formation of GeH$_{4}$ and Ge(OH)(OGeH$_{3}$)$_{3}$ from H$_{2}$O and Ge(GeH$_{3}$)(OGeH$_{3}$)$_{3}$ in aqueous solution, undissociated molecules at 1 mol/L in pure water, no explicit solvent
functional: ωB97M-V/SMD//B3LYP-D4
remark: checked against only a few measurements
ΔG of reaction (25 °C): -12.8 kJ/mol
electronic reaction energy: 7.0 kJ/mol

solution reaction H$_{2}$O$_{2}$ + Ti(OH)$_{3}$(OTi(OH)$_{3}$) → Ti(OH)$_{3}$(OOH) + Ti(OH)$_{4}$ (solvent: water), undissociated molecules at 1 mol/L in pure water, no explicit solvent
functional: DLPNO-CCSD(T)/CBS//B3LYP-D4 plus ωB97M-V/SMD solvation
remark: checked against only a few measurements
ΔG of reaction (25 °C): 18.4 kJ/mol

the aqueous reaction H2SO4 + Si(OH)(OSiH3)3 → H2O + Si(OSiH3)3(OS(O)2(OH)), undissociated molecules at 1 mol/L in pure water, no explicit solvent
functional: r²SCAN-D4/SMD//B3LYP-D4
remark: checked against only a few measurements
ΔG of reaction (25 °C): 20.7 kJ/mol

formation of Si(NH$_{2}$)(OSiH$_{3}$)$_{3}$ and H$_{2}$O from NH$_{3}$ and Si(OH)(OSiH$_{3}$)$_{3}$ in aqueous solution, undissociated molecules at 1 mol/L in pure water, no explicit solvent
functional: DLPNO-CCSD(T)/CBS//B3LYP-D4 plus ωB97M-V/SMD solvation
remark: checked against only a few measurements
ΔG of reaction (25 °C): 45.5 kJ/mol

the aqueous reaction CH3C(O)OOH + SiH2(OH)(GeH3) → CH3COOH + SiH2(OH)(OGeH3), undissociated molecules at 1 mol/L in pure water, no explicit solvent
functional: DLPNO-CCSD(T)/CBS//B3LYP-D4 plus ωB97M-V/SMD solvation
remark: checked against only a few measurements
ΔG of reaction (25 °C): -468.9 kJ/mol

the aqueous reaction H2O + Hf(OH)3(OHf(OH)3) → Hf(OH)4 + Hf(OH)4, undissociated molecules at 1 mol/L in pure water, no explicit solvent
functional: ωB97M-V/SMD//B3LYP-D4
remark: checked against only a few measurements
ΔG of reaction (25 °C): 4.7 kJ/mol
electronic reaction energy: 36.6 kJ/mol

the aqueous reaction H2O + SiHCl(SiH3)2 → HCl + SiH(OH)(SiH3)2, undissociated molecules at 1 mol/L in pure water, no explicit solvent
functional: DLPNO-CCSD(T)/CBS//B3LYP-D4 plus ωB97M-V/SMD solvation
remark: checked against only a few measurements
ΔG of reaction (25 °C): 18.2 kJ/mol

the aqueous reaction H2O2 + SnH3(GeH3) → H2O + SnH3(OGeH3), undissociated molecules at 1 mol/L in pure water, no explicit solvent
functional: DLPNO-CCSD(T)/CBS//B3LYP-D4 plus ωB97M-V/SMD solvation
remark: checked against only a few measurements
ΔG of reaction (25 °C): -341.9 kJ/mol

the aqueous reaction HF + SiF2(OH)2 → H2O + SiF3(OH), undissociated molecules at 1 mol/L in pure water, no explicit solvent
functional: DLPNO-CCSD(T)/CBS//B3LYP-D4 plus ωB97M-V/SMD solvation
remark: checked against only a few measurements; the continuum hydrates HF too weakly
ΔG of reaction (25 °C): -22.4 kJ/mol

the aqueous reaction H2O2 + Ge(OH)3(NHGe(OH)3) → Ge(OH)3(OOH) + Ge(OH)3(NH2), undissociated molecules at 1 mol/L in pure water, no explicit solvent
functional: ωB97M-V/SMD//B3LYP-D4
remark: checked against only a few measurements
ΔG of reaction (25 °C): -1.3 kJ/mol
electronic reaction energy: 10.8 kJ/mol

the aqueous reaction HCl + Si(OH)(SiH3)3 → SiCl(OH)(SiH3)2 + SiH4, undissociated molecules at 1 mol/L in pure water, no explicit solvent
functional: r²SCAN-D4/SMD//B3LYP-D4
remark: checked against only a few measurements
ΔG of reaction (25 °C): -97.9 kJ/mol

aqueous reaction H2O + H16OSi10 (SMILES O[SiH]1[SiH]2[SiH2][SiH]3[SiH2][SiH]([SiH2]2)[SiH2][SiH]1[SiH2]3) → H18O2Si10 (SMILES O[SiH](O)[SiH]1[SiH2][SiH]2[SiH2][SiH2][SiH2][SiH]([SiH2]2)[SiH2]1), undissociated molecules at 1 mol/L in pure water, no explicit solvent
functional: r²SCAN-D4/SMD//B3LYP-D4
remark: checked against only a few measurements
ΔG of reaction (25 °C): -53.5 kJ/mol